Simulation summary

ZrIr3 on top of ZnO(10-10) | r²SCAN with HSE06 band edges (remark: this method failed its lab check) | Φ_Bn: -0.46 eV | Φ_Bp: 2.96 eV